{"formula": "L12 ScRh₃", "xc": "AM05", "density of electronic states g(E) within roughly 0.2 eV on either side of the Fermi level [states/eV per atom]": 0.992, "⟨v_F⟩ [10⁵ m/s]": 3.826}
{"formula": "ScRh₂PtB", "sg": "P4/mmm, #123", "xc": "DFT (PBEsol)", "density of electronic states g(E) within roughly 0.2 eV on either side of the Fermi level [states/eV per atom]": 0.054, "G_VRH [GPa]": 94.19, "aggregate Young's modulus Y (VRH) [GPa]": 247.0, "elastic constant C11 [GPa]": 386.9, "elastic constant C12 [GPa]": 136.4, "elastic constant C13 [GPa]": 119.9}
{"formula": "GaSb₃As₄", "sg": "P3̄m1, #164", "xc": "HSE12s", "density of electronic states g(E) within roughly 0.2 eV on either side of the Fermi level [states/eV per atom]": 0.326}
{"formula": "MgRh₂Si", "sg": "Fm3̄m, #225", "xc": "WC", "density of electronic states g(E) within roughly 0.2 eV on either side of the Fermi level [states/eV per atom]": 0.366, "⟨v_F⟩ [10⁵ m/s]": 4.254}
{"formula": "V5Ni", "sg": "Cmmm", "xc": "vdW-DF3-opt1", "density of electronic states g(E) within roughly 0.2 eV on either side of the Fermi level [states/eV per atom]": 1.135}
{"formula": "BaPdNiSi", "sg": "R3m", "case": "on the lattice of BaPdNiGa", "xc": "LDA (VWN)", "density of electronic states g(E) within roughly 0.2 eV on either side of the Fermi level [states/eV per atom]": 0.698, "⟨v_F⟩ [10⁵ m/s]": 4.493}
{"formula": "TaSiCSn", "sg": "R3m", "xc": "MS2", "density of electronic states g(E) within roughly 0.2 eV on either side of the Fermi level [states/eV per atom]": 0.728, "⟨v_F⟩ [10⁵ m/s]": 3.310}
{"formula": "ScIrCoAl", "sg": "F4̄3m, #216", "xc": "r2SCAN-L", "density of electronic states g(E) within roughly 0.2 eV on either side of the Fermi level [states/eV per atom]": 0.189, "⟨v_F⟩ [10⁵ m/s]": 3.182}
{"formula": "BaPt₂As", "sg": "I4̄2d, #122", "case": "-1% [110] uniaxial strain", "xc": "DFT (r2SCAN)", "remark": "doubtful", "density of electronic states g(E) within roughly 0.2 eV on either side of the Fermi level [states/eV per atom]": 0.274}
{"formula": "Sn₄S₅", "sg": "I4/m, #87", "xc": "hybrid DFT (HSE06)", "density of electronic states g(E) within roughly 0.2 eV on either side of the Fermi level [states/eV per atom]": 0.347}
{"formula": "LaScGa₂", "sg": "P4/mmm, #123", "case": "-1% [001] uniaxial strain", "xc": "r2SCAN+SOC", "density of electronic states g(E) within roughly 0.2 eV on either side of the Fermi level [states/eV per atom]": 0.564, "⟨v_F⟩ [10⁵ m/s]": 4.093, "E_strain [meV atom⁻¹]": 0.696, "σ_uniaxial (tensile > 0) [GPa]": -0.914}
{"formula": "Co₃InN", "sg": "Pm3̄m, #221", "xc": "hybrid DFT (HSE06)", "density of electronic states g(E) within roughly 0.2 eV on either side of the Fermi level [states/eV per atom]": 0.130, "near-E_F spin polarization [%]": -16.08, "maximum site-projected spin moment [Bohr magnetons]": 1.167}
{"formula": "PtZn₂Ge", "sg": "P6₃/mmc, #194", "xc": "hybrid DFT (HSE06)", "density of electronic states g(E) within roughly 0.2 eV on either side of the Fermi level [states/eV per atom]": 0.151}
{"formula": "BaLaZn₂Si₂", "sg": "P3̄m1, #164", "xc": "hybrid DFT (HSE06)", "density of electronic states g(E) within roughly 0.2 eV on either side of the Fermi level [states/eV per atom]": 0.463, "G_VRH [GPa]": 45.17, "aggregate Young's modulus Y (VRH) [GPa]": 108.4, "elastic constant C11 [GPa]": 139.6, "elastic constant C12 [GPa]": 26.47, "elastic constant C13 [GPa]": 29.73}
{"formula": "TiRhCuSi₂", "sg": "I4̄m2, #119", "xc": "DFT (r2SCAN)", "density of electronic states g(E) within roughly 0.2 eV on either side of the Fermi level [states/eV per atom]": 0.424, "polarization-averaged intraband plasma energy [eV]": 2.997, "Drude ħω_p (ab-plane component) [eV]": 2.942, "ħω_p,c [eV]": 3.104, "orientationally averaged ρλ figure of merit [10⁻¹⁶ Ω m²]": 19.45, "basal-plane ρλ [10⁻¹⁶ Ω m²]": 18.67}
{"formula": "Ta₂V₂CN", "sg": "P3̄m1, #164", "xc": "DFT (PBEsol)", "density of electronic states g(E) within roughly 0.2 eV on either side of the Fermi level [states/eV per atom]": 0.467, "G_VRH [GPa]": 127.1, "aggregate Young's modulus Y (VRH) [GPa]": 326.7, "elastic constant C11 [GPa]": 465.3, "elastic constant C12 [GPa]": 152.3, "elastic constant C13 [GPa]": 147.1}
{"formula": "MgRhCuZn", "sg": "Pmmm", "xc": "r2SCAN+SOC", "density of electronic states g(E) within roughly 0.2 eV on either side of the Fermi level [states/eV per atom]": 0.263, "⟨v_F⟩ [10⁵ m/s]": 6.930}
{"formula": "ordered CaGe₂As₀.₅P₁.₅", "sg": "Pm, #6", "xc": "r2SCAN+rVV10", "density of electronic states g(E) within roughly 0.2 eV on either side of the Fermi level [states/eV per atom]": 0.060}
{"formula": "Cu₂SiSe₃", "sg": "Imm2, #44", "xc": "DFT (r2SCAN)", "density of electronic states g(E) within roughly 0.2 eV on either side of the Fermi level [states/eV per atom]": 0.074}
{"formula": "Ta₄Al₂CN", "sg": "P3̄m1, #164", "xc": "vdW-DF3-opt1", "density of electronic states g(E) within roughly 0.2 eV on either side of the Fermi level [states/eV per atom]": 0.269}
{"formula": "CrB-type tantalum monoboride", "case": "biaxial ε_∥ = +1.6%, (001) plane", "xc": "WC", "density of electronic states g(E) within roughly 0.2 eV on either side of the Fermi level [states/eV per atom]": 0.230, "⟨v_F⟩ [10⁵ m/s]": 6.264}
{"formula": "NbFeCoSi", "sg": "F4̄3m, #216", "xc": "optB88-vdW", "density of electronic states g(E) within roughly 0.2 eV on either side of the Fermi level [states/eV per atom]": 0.324, "⟨v_F⟩ [10⁵ m/s]": 2.482, "near-E_F spin polarization [%]": 89.68, "maximum site-projected spin moment [Bohr magnetons]": 1.083}
{"formula": "CdPdNiIn", "sg": "F4̄3m, #216", "case": "using the MgPdNiIn cell parameters", "xc": "BLYP", "density of electronic states g(E) within roughly 0.2 eV on either side of the Fermi level [states/eV per atom]": 0.483, "⟨v_F⟩ [10⁵ m/s]": 7.655, "maximum site-projected spin moment [Bohr magnetons]": 0.000}
{"formula": "vanadium disilicide (VSi₂)", "sg": "Fddd, #70", "xc": "DFT-LDA", "density of electronic states g(E) within roughly 0.2 eV on either side of the Fermi level [states/eV per atom]": 0.486}
{"formula": "Pd5AgSi", "sg": "P4/mmm", "xc": "DFT (r2SCAN)", "density of electronic states g(E) within roughly 0.2 eV on either side of the Fermi level [states/eV per atom]": 0.367}
{"formula": "LaYPdZn", "sg": "Amm2", "xc": "DFT (r2SCAN)", "density of electronic states g(E) within roughly 0.2 eV on either side of the Fermi level [states/eV per atom]": 0.954, "⟨v_F⟩ [10⁵ m/s]": 2.941, "polarization-averaged intraband plasma energy [eV]": 3.479, "orientationally averaged ρλ figure of merit [10⁻¹⁶ Ω m²]": 15.20}
{"formula": "HfPt2Cu", "sg": "P4/mmm", "xc": "GAM", "density of electronic states g(E) within roughly 0.2 eV on either side of the Fermi level [states/eV per atom]": 0.629, "⟨v_F⟩ [10⁵ m/s]": 3.592}
{"formula": "Hf₂MoAu", "sg": "Fm3̄m, #225", "xc": "DFT-LDA", "density of electronic states g(E) within roughly 0.2 eV on either side of the Fermi level [states/eV per atom]": 0.733, "⟨v_F⟩ [10⁵ m/s]": 4.461}
{"formula": "Ti₂AuC", "sg": "R3̄m, #166", "xc": "hybrid DFT (HSE06)", "density of electronic states g(E) within roughly 0.2 eV on either side of the Fermi level [states/eV per atom]": 0.560, "⟨v_F⟩ [10⁵ m/s]": 3.573}
{"formula": "Ti₂W₃", "sg": "R3̄m, #166", "xc": "TPSS", "density of electronic states g(E) within roughly 0.2 eV on either side of the Fermi level [states/eV per atom]": 1.141}
{"formula": "NiBiIn₄", "sg": "P4/mmm, #123", "xc": "WC+SOC", "density of electronic states g(E) within roughly 0.2 eV on either side of the Fermi level [states/eV per atom]": 0.432}
{"formula": "YScIn", "sg": "P4/nmm, #129", "xc": "r2SCAN+SOC", "density of electronic states g(E) within roughly 0.2 eV on either side of the Fermi level [states/eV per atom]": 1.076}